{"compound": "bare C54-TiSi2(001)", "system": "surface Si atom (bonded to 3 Ti, and to C and Co of the adsorbate; 0.2 Å above the adsorbate-free surface's top heavy atom) beside reacted CoCp(CO)2 (split into C5H5Co (on Si and Ti), CO (on Ti) and CO (on Si and Ti)), coverage 0.64 per nm²", "method": "r2SCAN ΔSCF on r2SCAN+rVV10 geometries", "remark": "its lab check passed, but had no case like this; the thin slab distorts; the surface is metastable, as it has a lower form; other products may be lower", "BE(Si 2p3/2) relative to the Fermi edge with single-line experimental calibration [eV]": 99.17, "ΔBE(Si 2p3/2) vs. the substrate peak [eV]": 0.20, "ΔBE_initial(Si 2p3/2) vs. substrate peak [eV]": 0.08, "Si 2p3/2 XPS shift due to final-state effects, measured from the substrate's own peak [eV]": 0.12}
{"compound": "an isolated pair of neutral Si and Zn atoms", "system": "lowest electronic state found, spin-unrestricted", "method": "scalar-relativistic r2SCAN", "remark": "spin-contaminated, so the true ground state's may differ", "net number of unpaired spins at a separation of 0.2 Å": 0.00, "net number of unpaired spins at a separation of 0.6 Å": 0.00, "net number of unpaired spins at a separation of 0.7 Å": 0.00}
{"compound": "V_O with added N near the a-Al2O3/a-InGaZn4O7 interface", "system": "2.2 Å into the amorphous InGaZn4O7 from interface 1", "method": "HSE06", "remark": "one site in one model", "total spin moment in charge state -1 [μB]": 0.00, "shortest bond distance from the N atom, to a neighbouring Zn, charge state -1 [angstrom]": 1.875, "Q(N) from IAO analysis, charge state -1 [e]": -1.84}
{"compound": "Ru(0001): cyclo[C(C)CHCHC(CC)CHCH]* → cyclo[C(C)CCHC(CC)CHCH]* + H*", "method": "RPBE//rev-vdW-DF2", "remark": "not checked against measurements", "reaction energy for separately adsorbed reactants and products [eV]": 0.49}